Calculated properties

Task: estimate the DFT-r2SCAN result for V2GeC in P63/mmc.
Answer: net magnetic moment μ 0.00 μB per atom